Formula & Space group & System & Theory & Remark & Result \\
\hline
HgP$_{2}$ & Pna2$_{1}$, orthorhombic & interstitial hydrogen atom (H$_{i}$) & r2SCAN with HSE06 band edges & - & transition level (−1/+1) above E$_{v}$ 1.25 eV; transition level (−1/+1) below E$_{c}$ 0.66 eV \\
AlMg$_{2}$CuSe$_{4}$ & I$\bar{4}$2m, tetragonal & scandium-for-magnesium substitution (ScMg) & DD-RSH-CAM & further charges may be stable & donor level (0/+1) above E$_{v}$ 2.95 eV; donor level (0/+1) below E$_{c}$ 0.74 eV; acceptor level (−1/0) above E$_{v}$ 3.62 eV; acceptor level (−1/0) below E$_{c}$ 0.07 eV \\
ordered GeSe$_{0.75}$S$_{0.25}$ & P$\bar{1}$, triclinic & arsenic-for-germanium substitution (AsGe), 2i position, fractional coordinates 0.24, 0.87, 0.38 & r2SCAN+rVV10 with HSE06 band edges & - & transition level (−1/+1) above E$_{v}$ 0.86 eV; transition level (−1/+1) below E$_{c}$ 0.59 eV \\
tellurite (tellurium(IV) oxide) & - & native oxygen interstitial (O$_{i}$) & HSE06 hybrid DFT & further charges may be stable & transition level (−2/0) above E$_{v}$ 1.95 eV; transition level (−2/0) below E$_{c}$ 1.34 eV \\
GaF3 & R-3c & S on F's site & HSE06 hybrid DFT & further charges may be stable & transition level (+1/+3) above E$_{v}$ 2.76 eV; transition level (+1/+3) below E$_{c}$ 4.99 eV; donor level (0/+1) above E$_{v}$ 3.99 eV; donor level (0/+1) below E$_{c}$ 3.75 eV; acceptor level (−1/0) above E$_{v}$ 5.59 eV; acceptor level (−1/0) below E$_{c}$ 2.16 eV \\
SrSiN$_{2}$ & P2$_{1}$/c, monoclinic & samarium-for-strontium substitution (SmSr) & r2SCAN with HSE06 band edges & 4f levels left out & donor level (0/+1) above E$_{v}$ 3.10 eV; donor level (0/+1) below E$_{c}$ 0.97 eV; acceptor level (−1/0) above E$_{v}$ 3.95 eV; acceptor level (−1/0) below E$_{c}$ 0.13 eV \\
lead iodide hydroxide & Pnma, orthorhombic & oxygen vacancy (VO) & r2SCAN with HSE06 band edges & - & transition level (0/+2) above E$_{v}$ 1.27 eV; transition level (0/+2) below E$_{c}$ 2.41 eV; transition level (−2/0) above E$_{v}$ 3.36 eV; transition level (−2/0) below E$_{c}$ 0.33 eV \\
LaTlGeSe$_{4}$ & Pbca, orthorhombic & lanthanum vacancy (VLa) & r2SCAN+rVV10 with HSE06 band edges & further charges may be stable & transition level (−1/+1) above E$_{v}$ 0.27 eV; transition level (−1/+1) below E$_{c}$ 1.72 eV; transition level (−3/−1) above E$_{v}$ 0.88 eV; transition level (−3/−1) below E$_{c}$ 1.11 eV \\
YSc3O6 & Ia-3 & Y vacancy & HSE06 hybrid DFT & - & triple acceptor level (−3/−2) above E$_{v}$ 1.54 eV; triple acceptor level (−3/−2) below E$_{c}$ 3.89 eV \\
Bi$_{2}$Mg$_{2}$Sr & P$\bar{3}$m1, trigonal & lithium-for-strontium substitution (LiSr) & HSE06 hybrid DFT & - & acceptor level (−1/0) above E$_{v}$ 0.02 eV; acceptor level (−1/0) below E$_{c}$ 1.10 eV \\
Hg4BeSe5 & I-4 & Be vacancy & r2SCAN+rVV10 with HSE06 band edges & further charges may be stable & transition level (0/+2) above E$_{v}$ 0.13 eV; transition level (0/+2) below E$_{c}$ 0.49 eV; transition level (−2/0) above E$_{v}$ 0.33 eV; transition level (−2/0) below E$_{c}$ 0.29 eV \\
θ-Al2O3 & C2/m & O vacancy, site 4i at 0.16 0 0.61 & DD-RSH-CAM & further charges may be stable & transition level (0/+2) above E$_{v}$ 5.03 eV; transition level (0/+2) below E$_{c}$ 3.67 eV \\
Ga$_{2}$CuAsSe$_{2}$ & I$\bar{4}$m2, tetragonal & antisite selenium on the arsenic sublattice (SeAs) & r2SCAN with HSE06 band edges & - & donor level (0/+1) above E$_{v}$ 0.88 eV; donor level (0/+1) below E$_{c}$ 0.01 eV \\
NbCu$_{2}$KSe$_{4}$ & Ama2, orthorhombic & copper vacancy (VCu), Wyckoff position 4b at (0.25, 0.39, 0.25) & r2SCAN+rVV10 with HSE06 band edges & - & acceptor level (−1/0) above E$_{v}$ 0.13 eV; acceptor level (−1/0) below E$_{c}$ 2.08 eV \\
Zr$_{3}$Ca$_{2}$O$_{8}$ & C2/m, monoclinic & chlorine-for-oxygen substitution (ClO), 4i position, fractional coordinates 0.4, 0, 0.57 & r2SCAN with HSE06 band edges & further charges may be stable & donor level (0/+1) above E$_{v}$ 4.65 eV; donor level (0/+1) below E$_{c}$ 0.74 eV \\
Al2BiSb & I-42d & Bi on Al's site & HSE06 hybrid DFT & - & double donor level (+1/+2) above E$_{v}$ 0.16 eV; double donor level (+1/+2) below E$_{c}$ 1.10 eV; donor level (0/+1) above E$_{v}$ 0.55 eV; donor level (0/+1) below E$_{c}$ 0.72 eV \\
RuSe2 & Pa-3 & I on Se's site & r2SCAN with HSE06 band edges & - & donor level (0/+1) above E$_{v}$ 1.25 eV; donor level (0/+1) below E$_{c}$ 0.01 eV \\
CaGeSiO$_{5}$ & C2/c, monoclinic & nitrogen-for-oxygen substitution (NO), 8f (0.19, 0.43, 0.91) & r2SCAN with HSE06 band edges & - & acceptor level (−1/0) above E$_{v}$ 2.38 eV; acceptor level (−1/0) below E$_{c}$ 3.34 eV \\
Ca4Si2O7F2 & P21/c & F vacancy, site 4e at 0.43 0.51 0.6 & DD-RSH-CAM & further charges may be stable & donor level (0/+1) above E$_{v}$ 6.44 eV; donor level (0/+1) below E$_{c}$ 2.48 eV; acceptor level (−1/0) above E$_{v}$ 7.68 eV; acceptor level (−1/0) below E$_{c}$ 1.24 eV \\
Cu$_{2}$Mg$_{2}$Sr$_{3}$As$_{4}$ & P$\bar{3}$m1, trigonal & antisite copper on the magnesium sublattice (CuMg) & r2SCAN with HSE06 band edges & - & acceptor level (−1/0) above E$_{v}$ 0.02 eV; acceptor level (−1/0) below E$_{c}$ 0.98 eV \\
polar orthorhombic hafnium dioxide & Pca2$_{1}$, orthorhombic & hafnium–oxygen divacancy (VHf–VO) & r2SCAN meta-GGA & - & triple acceptor level (−3/−2) above E$_{v}$ 4.27 eV \\
La3SbS6 & Cmc21 & interstitial H & r2SCAN+rVV10 with HSE06 band edges & further charges may be stable & transition level (−1/+1) above E$_{v}$ 0.72 eV; transition level (−1/+1) below E$_{c}$ 1.26 eV \\
V2O3(SeO4)2 & C2/c & Dy on V's site & HSE06 hybrid DFT & 4f levels left out & double donor level (+1/+2) above E$_{v}$ 0.19 eV; double donor level (+1/+2) below E$_{c}$ 3.55 eV \\
thortveitite-type zinc diphosphate & - & sulfur-for-oxygen substitution (SO), crystallographic position 8j, x/a = 0.22, y/b = 0.15, z/c = 0.22 & r2SCAN with HSE06 band edges & further charges may be stable & transition level (0/+2) above E$_{v}$ 1.42 eV; transition level (0/+2) below E$_{c}$ 4.51 eV; transition level (−2/0) above E$_{v}$ 4.95 eV; transition level (−2/0) below E$_{c}$ 0.98 eV \\
4H-carborundum & - & aluminum–chlorine complex (AlSi–ClC) & r2SCAN meta-GGA & - & double donor level (+1/+2) above E$_{v}$ 1.69 eV; donor level (0/+1) above E$_{v}$ 2.06 eV; acceptor level (−1/0) above E$_{v}$ 2.43 eV; double acceptor level (−2/−1) above E$_{v}$ 2.70 eV \\
ordered Cd$_{0.5}$Zn$_{0.5}$S & Pmc2$_{1}$, orthorhombic & interstitial hydrogen atom (H$_{i}$) & HSE06 hybrid DFT & - & transition level (−1/+1) above E$_{v}$ 2.12 eV; transition level (−1/+1) below E$_{c}$ 0.50 eV \\
SrZn2As2 & P-3m1 & La on Sr's site & HSE06 hybrid DFT & - & donor level (0/+1) above E$_{v}$ 1.14 eV; donor level (0/+1) below E$_{c}$ 0.00 eV \\
ordered Cd$_{0.25}$Zn$_{0.75}$Se & P$\bar{4}$3m, cubic & antisite selenium on the zinc sublattice (SeZn) & r2SCAN with HSE06 band edges & further charges may be stable & double donor level (+1/+2) above E$_{v}$ 0.15 eV; double donor level (+1/+2) below E$_{c}$ 1.95 eV; donor level (0/+1) above E$_{v}$ 0.56 eV; donor level (0/+1) below E$_{c}$ 1.54 eV; transition level (−2/0) above E$_{v}$ 1.72 eV; transition level (−2/0) below E$_{c}$ 0.37 eV \\
Gd2S3-type yttrium(III) oxide & - & sulfur-for-oxygen substitution (SO), crystallographic site 4c, frac. coords. [0.03, 0.25, 0.39] & r2SCAN with HSE06 band edges & further charges may be stable & transition level (+2/+4) above E$_{v}$ 1.12 eV; transition level (+2/+4) below E$_{c}$ 3.16 eV; transition level (0/+2) above E$_{v}$ 1.33 eV; transition level (0/+2) below E$_{c}$ 2.94 eV \\
TbBi2O4Br & P4/mmm & Br vacancy & DD-RSH-CAM & 4f levels left out & donor level (0/+1) above E$_{v}$ 2.84 eV; donor level (0/+1) below E$_{c}$ 0.00 eV \\
indium(III) nitride & F$\bar{4}$3m, cubic & tin-for-indium substitution (SnIn) & r2SCAN with HSE06 band edges & further charges may be stable; Its formation energy is below zero at every Fermi level, so either the crystal takes up this defect in bulk, or a competing phase that would limit it isn't listed & donor level (0/+1) above E$_{v}$ 0.46 eV; donor level (0/+1) below E$_{c}$ 0.01 eV \\
Ba3SnTeS4 & Cmcm & S vacancy, site 8g at 0.23 0.23 0.25 & HSE06 hybrid DFT & further charges may be stable & transition level (0/+2) above E$_{v}$ 0.85 eV; transition level (0/+2) below E$_{c}$ 1.91 eV \\